DFT results

With HSE06 on r2SCAN geometries, we obtain for an O atom (of a hydroxyl; neighbours Ga at 1.92 Å (which has 4 O), In at 2.22 Å (6 O); H at 0.975 Å; 0.97 Å from the defect) at interstitial H (charge -1; as a hydroxyl; nearest metals Ga at 2.4 Å, Zn at 2.7 Å, In at 2.7 Å, Ga at 2.9 Å and Ga at 3.0 Å) in amorphous InGaZnO4 (a-InGaZnO4) (remark: such values missed their lab check; a learned potential made the glass; metals trap two of the electrons, and in HSE06 such forms are almost never as stable as charge +1; includes a lasting rearrangement of the glass; the sign means little, as η is near 1) a quadrupole coupling C_Q of ¹⁷O of -5.72 MHz and a field-gradient asymmetry η of 0.92.